Computed values

| crystal | symmetry | system | method | remark | result |
|---|---|---|---|---|---|
| Ni | No. 225 | B step (close-packed, with a triangular microfacet) on the (111) surface, single-layer height, without reconstruction | LDA on rescaled PBEsol geometries | the same calculation in r2SCAN+rVV10 missed its lab check | line energy of an isolated step (extrapolated from terraces 4.9 to 13.4 Å wide) 182.2 meV/Å |
| TiN | No. 225 | B step (close-packed, with a triangular microfacet) on the Ti-ended (111) surface, single-layer height, without reconstruction | LDA on rescaled PBEsol geometries | the same calculation in r2SCAN+rVV10 missed its lab check; the unreconstructed terrace may be unstable against steps | line energy of an isolated step (extrapolated from terraces 6.0 to 13.8 Å wide) -198.5 meV/Å |